DFT results

When an antipolar Pbca ZrO2 (100) slab in vacuum (6 cation layers) (Miller indices refer to a 10.1 × 5.3 × 5.1 Å cell, 1 O per 27 Å² cell on each surface replaced by 2 Cl each) is calculated with r²SCAN+rVV10 (remark: not checked against measurements), the surface stress σs parallel to the 5.08 Å side of the cell (+ tensile, − compressive) is -4.06 N/m, the surface stress ⊥ 5.08 Å cell edge (+ tensile, − compressive) is -1.82 N/m and the absolute off-diagonal component of the surface stress tensor, with one axis along the 5.08 Å cell edge is 1.56 N/m.
When the reaction Ru(chd)(CO)3 → C9H7O3Ru* + H* (by C-H scission; Ru(chd)(CO)3 = tricarbonyl(1,3-cyclohexadiene)ruthenium) on Ru(0001) (clean surface) (1.01 nm² surface unit cell, gas-phase pressure of 10 Pa) is calculated with transition-state theory on rev-vdW-DF2//r²SCAN+rVV10 (remark: this method missed its lab check on sticking probabilities; a lower path may exist; with estimated vibrations), the base-10 logarithm of the unimolecular rate constant from the adsorbed state in s⁻¹ at 250 °C is 2.2.
We ran scalar-relativistic MP2 on the isolated neutral As–Os diatomic system (lowest-energy state found, with respect to the isolated atoms) (remark: not checked against measurements; lacks spin-orbit coupling, which matters here) and found that its interaction potential at an internuclear distance of 1.6 Å is 7.365 eV, its interaction potential at an internuclear distance of 1.8 Å is -0.094 eV and its interaction potential at an internuclear distance of 2 Å is -2.963 eV.
When the gas-phase dissociation Si(NH2)(OMe)2⁻ → Si(NH2)(OMe) + OCH3⁻ is calculated with ωB97M-V//ωB97X-D3(BJ) (remark: not checked against measurements), the dissociation energy D_0 is 2.44 eV.
When the gas-phase ion-pair formation e⁻ + GeMeBr → GeMe⁺ + Br⁻ + e⁻ is calculated with CCSD(T)//ωB97X-D3(BJ) (remark: not checked against measurements), the 0 K thermochemical threshold energy is 7.28 eV.
We ran transition-state theory on HSE06-D3(BJ)//r²SCAN+rVV10 on the reaction SiH4 → SiH3* + H* on clean Ge(100)-p(2×2) with buckled dimers (1.28 nm² surface unit cell, gas-phase pressure of 10 Pa) (remark: r2SCAN+rVV10 missed its lab check on sticking probabilities; a lower path may exist) and found that its Arrhenius activation energy of the reaction from the adsorbed state at 250 °C is 0.63 eV, its base-10 logarithm of the unimolecular rate constant from the adsorbed state in s⁻¹ at 250 °C is 6.1, its log10 of the reverse rate constant in s⁻¹ at 250 °C is -4.5 and its log10(forward TOF / s⁻¹) at 250 °C, without the back reaction is 0.1.
When an O atom (bonded to 3 In and 1 Ga at 1.92 to 2.41 Å) in low-density amorphous InGaZnO4 (4.75 g/cm³) (sample 5, generated by quenching, no defect introduced) is calculated with r²SCAN with semicore states (remark: such values missed their lab check; a learned potential made the glass), the NQCC C_Q for ¹⁷O is -2.93 MHz.
When an Ir atom occupying a Hf lattice site (IrHf) in monoclinic HfO2 (space group No. 14) (spin magnetic moments of 1 and 0 μB in charge states -4 and -5, respectively, metastable in charge state -4) is calculated with HISS (remark: it has rearranged away from the named sites; one charge is never the lowest (negative U); an unsure charge correction; the host also self-traps holes; such values missed their lab check), the luminescence band width at 0 K for capture of a hole by the defect with charge -5 is 0.50 eV.
We ran DFT-r2SCAN on YPtP (space group No. 187) (structure optimized with r2SCAN) and found that its areal ballistic conductance for transport normal to the (0001) plane is 0.402 ×10¹⁵ S/m², its areal ballistic conductance for transport normal to the (10-10) plane is 0.389 ×10¹⁵ S/m², its areal ballistic conductance for transport normal to the (11-20) plane is 0.386 ×10¹⁵ S/m² and its areal ballistic conductance for transport normal to the (10-11) plane is 0.444 ×10¹⁵ S/m².
When gaseous Mg(iPr)Cl⁺ (doublet, cation of: chloro(isopropyl)magnesium) is calculated with ωB97X-D3(BJ), the ZPE is 2.501 eV.
When Al at an interstitial site (Al_i) in trigonal Te (space group No. 152) (dopant-favourable growth limit, μ_Al − μ_Al(elemental) = -1.34 eV) is calculated with r²SCAN+rVV10 with HSE06 band edges (remark: an unsure finite-size correction; a lower state may be missing; not checked against measurements), the E_form at the VBM (q = +3) is 1.23 eV, the E_form at the VBM (q = +2) is 1.51 eV, the E_form at the VBM (q = +1) is 1.74 eV, the E_form at the VBM (q = 0) is 2.20 eV, the E_form at the VBM (q = -1) is 2.84 eV and the ΔHf (EF = E_VBM + Eg/2) is 2.04 eV.
We ran transition-state theory on ωB97M-V//r²SCAN+rVV10 on the reaction GeH4(g) → GeH3* + H* (dissociative adsorption) at two neighbouring atoms of a step's edge (bare Si and bare Si) on stepped (000-1) surface of 4H-SiC (bilayer step height), all other surface sites capped by H (slab model with a 2.62 nm² lateral cell) (remark: r2SCAN+rVV10 missed its lab check on barriers; a barrierless path may exist; a spin crossing wasn't calculated; a structure isn't fully relaxed; its electronic state is in doubt) and found that its log₁₀ of the rate of crossing the barrier from the gas, per free site, in s⁻¹, at p = 1 Torr and T = 1100 °C is 3.7, its log₁₀ of the rate of crossing the barrier from the gas, per free site, in s⁻¹, at p = 1 Torr and T = 1350 °C is 3.8 and its log₁₀ of the rate of crossing the barrier from the gas, per free site, in s⁻¹, at p = 1 Torr and T = 1600 °C is 3.8.
When interstitial C (C_i) diffusion in Ni2Si (space group No. 62) (highest-energy TS for 3D migration, C coordination: 3 Ni + 1 Si) is calculated with DFT-r2SCAN, the lower vibrational energy ħω of C perpendicular to the migration path (host atoms fixed) is 79 meV and the vibrational quantum of C for the higher of two modes orthogonal to the reaction coordinate (rigid host) is 106 meV.
We ran LAK + Boltzmann transport with a constant mean free path on SrTl (space group No. 221) (structure optimized with r2SCAN) (remark: the same calculation in r2SCAN missed its lab check) and found that its ordinary RH (295 K, B → 0) is 0.664 ×10⁻¹⁰ m³/C.
When the gas-phase reaction SiCl4 → SiCl3 + Cl is calculated with ωB97M(2)//PBE0-D3(BJ), the bond dissociation enthalpy, ΔH_298 is 458.3 kJ/mol.
We ran r²SCAN-D4//ωB97X-D3(BJ) on the bimolecular gas-phase addition step H2 + MoO2I2 → MoH(O)(OH)I2 (remark: not checked against measurements) and found that its molar reaction enthalpy ΔrH at T = 298 K is 43.9 kJ/mol.
We ran B2GP-PLYP-D3(BJ)//ωB97X-D3(BJ) on the gas-phase ion-pair formation e⁻ + ZnH(OSiMe3) → Zn(OSiMe3)⁺ (rearranged) + H⁻ + e⁻ (remark: not checked against measurements) and found that its 0 K thermochemical threshold energy is 8.94 eV.
When the splitting of the silicon model compound SiH2(OH)-SiH2OH at the Si-Si bond by the HF2⁻ anion in water (extra explicit waters: 3, etchant: 1 M, mechanism: associative) is calculated with ωB97M-V/SMD//B3LYP-D4 (remark: this method missed its lab check), the gas-phase ΔEel part of the activation Gibbs energy at 25 °C is -88.7 kJ/mol, the implicit-solvent correction to the activation free energy at 25 °C is 92.2 kJ/mol, the ΔZPE term of the free-energy barrier ΔG‡ at 25 °C is 9.4 kJ/mol, the thermal contribution to the activation enthalpy (excluding zero-point energy) at 25 °C is -3.2 kJ/mol and the entropic contribution (−TΔS‡) to the Gibbs free energy of activation at 25 °C is 57.9 kJ/mol.
We ran r²SCAN+rVV10 on (0001)-oriented wurtzite AlN between shorted (111)-oriented tungsten electrodes (monodomain ferroelectric 8 cation layers thick, bcc W strained to be commensurate with it, sharp interfaces) (remark: not checked against measurements) and found that its film-center-to-bulk ratio of out-of-plane polarization is 99 %.
When Ce-substituted Pca2₁ Hf0.5Zr0.5O2, 6.25% of cation sites (fully relaxed, single Hf15Zr15Ce2O64 SQS) is calculated with DFT-r2SCAN (remark: not checked against measurements), the polycrystalline bulk modulus in the Hill approximation is 210 GPa and the arithmetic mean of the Voigt and Reuss shear moduli is 107 GPa.
We ran HSE06 ΔSCF on r²SCAN geometries on Mg on Ti's site next to interstitial H in anatase TiO2 (space group I41/amd) (charge -1, atom: O with 2 Ti at 1.86 Å and 1 Mg at 2.10 Å, 2.1 Å from the defect) (remark: such values missed their lab check) and found that its ΔEB(O 1s) relative to the perfect crystal is -0.45 eV.
We ran LAK on r²SCAN geometries on an O atom (bonded to 3 Ga at 1.85 to 2.02 Å) in glassy Ga2O3 (sample 2, generated by quenching, no defect introduced) (remark: such values missed their lab check; a learned potential made the glass) and found that its NQCC C_Q for ¹⁷O is 4.98 MHz.
When an intermediate of the gas-phase ligand exchange WOCl4 + Al(N(CH3)2)3 → WO(N(CH3)2)Cl3 + Al(N(CH3)2)2Cl (spin singlet, original and newly formed bonds coexisting) is calculated with ωB97X-V, the W-Cl internuclear distance for the bond broken in going from reactants to products is 2.73 Å, the MBO of the W–Cl bond that breaks in the reaction is 0.42, the Al-N internuclear distance for the bond broken in going from reactants to products is 2.03 Å, the MBO of the Al–N bond that breaks in the reaction is 0.54, the d(W–N) for the bond formed by the reaction is 2.18 Å and the Mayer bond order of the W–N bond formed in the reaction is 0.66.
When the isolated neutral F–Hg diatomic system (lowest electronic state found, head-on collision, vs. center-of-mass energy) is calculated with scalar-relativistic r²SCAN (remark: not checked against measurements), the internuclear separation at closest approach for E = 1000 eV is 0.516 Å and the internuclear separation at closest approach for E = 3000 eV is 0.3503 Å.
When a surface O atom (bonded to C of the adsorbate; 3.5 Å above the adsorbate-free surface's top heavy atom) beside reacted CF2 (split into CO (with O from the slab, on Mg) and 2 × F (on Mg)) on clean MgO(100) slab (0.71 nm⁻² coverage) is calculated with r²SCAN on r²SCAN+rVV10 geometries (remark: other products may be lower), the Q_Bader of O (ground state) is -1.15 e.
We ran optB88-vdW on rev-vdW-DF2 geometries on an ordered monolayer of the amine C8H19N (R-NH2 → RNH2*, R = octyl) on unmodified TiN (100) surface (molecules packed at 3.74 per nm², 1 to a cell) (remark: not checked against measurements) and found that its reaction energy per molecule relative to the uncoated surface and gas-phase molecules (negative = favorable) is -1.74 eV.
When substitutional Sb solute on the In site at the (0001) growth fault (I1) in InN (space group No. 186) (q = 0) is calculated with DFT-r2SCAN (remark: the charge may not stay on the guest), the Bader charge on Sb at the site closest to the fault plane is 2.25 e, the d_min(Sb–X) at the site nearest the fault plane, X = any neighboring atom is 2.029 Å, the Q_Bader(Sb), far from the fault is 2.26 e, the shortest interatomic distance to Sb at a site far from the fault is 2.028 Å and the defect relaxation volume away from the fault, in the bulk-like region is 5.0 Å^3.
When the isolated neutral Sn–Pt diatomic system (lowest-energy state found, with respect to the isolated atoms) is calculated with scalar-relativistic PBE0 (remark: not checked against measurements; lacks spin-orbit coupling, which matters here), the interaction potential at an internuclear distance of 1.1 Å is 200.1 eV, the interaction potential at an internuclear distance of 1.2 Å is 129.2 eV, the interaction potential at an internuclear distance of 1.3 Å is 83.46 eV, the interaction potential at an internuclear distance of 1.4 Å is 52.77 eV, the interaction potential at an internuclear distance of 1.5 Å is 32.16 eV and the interaction potential at an internuclear distance of 1.6 Å is 18.61 eV.
We ran DFT (LDA) on Sr and Zr co-doped wurtzite GaN (8.33% and 8.33% of cation sites, respectively) (cell relaxed to zero stress, single Ga40Sr4Zr4N48 SQS, lowest-energy polarization inversion path found with no imposed uniformity, 48 f.u.) (remark: not checked against measurements) and found that its ferroelectric switching energy barrier is 92.6 meV per formula unit.
When the loss of one O atom from adsorbed OC(O)C(O)O to the Cu(111) surface, leaving OC(O)CO* and O* is calculated with r²SCAN+rVV10//rev-vdW-DF2 (remark: not checked against measurements), the reaction energy relative to isolated adsorbed species, without coadsorbate interactions is 0.92 eV.
When gaseous MoCl2(NCMe)2 (name: bis(acetonitrile)dichloromolybdenum) is calculated with ωB97M-V//ωB97X-D3(BJ) (remark: not checked against measurements; far from the other functionals; a ground state's spin is unsure; the ion is at best metastable), the EA_ad is 0.13 eV.
When gaseous OsOCl (name: chlorooxoosmium) is calculated with ωB97M-V//ωB97X-D3(BJ) (remark: spin-contaminated), the contribution of osmium 6s atomic orbitals to the molecular orbital holding the excess electron in the relaxed anion is 56 %, the contribution of osmium 5d atomic orbitals to the molecular orbital holding the excess electron in the relaxed anion is 35 %, the contribution of oxygen 2p atomic orbitals to the molecular orbital holding the excess electron in the relaxed anion is 8 % and the root-mean-square orbital radius r_rms of the excess electron (relaxed anion) is 1.6 Å.